Simulation summary

According to r²SCAN, I on the Se site (ISe) in B3 beryllium selenide (3.7% I) has a lattice constant a of 5.182 Å, a mean distance from the doped site to its 4 nearest neighbours of 2.520 Å and a change in volume per atom of 1.143 %.
Experiment gives HfS2 (P-3m1) a = 3.63 Å (1T). At the r2SCAN+D3(BJ) level, CdI2-type hafnium disulphide shows a lattice constant a of 3.629 Å and a lattice constant c of 5.879 Å.
At the r²SCAN level, orthorhombic InAg$_{3}$ [Pmmn] shows a lattice constant a of 4.770 Å, a lattice constant b of 5.970 Å, a lattice constant c of 5.166 Å, a density of 9.896 g/cm³, a mean distance to the nearest neighbour of 2.936 Å and a shortest distance between two atoms of 2.930 Å.
According to r²SCAN, Ga on the Ge site (GaGe) (8-fold site) in orthorhombic Rh$_{4}$ScLa$_{2}$Ge$_{3}$ [C222] (1 in 9) has a lattice constant a of 5.918 Å, a lattice constant b of 5.920 Å, a lattice constant c of 10.93 Å, a mean distance from the doped site to its 8 nearest neighbours of 2.805 Å and a change in volume per atom of 0.235 %.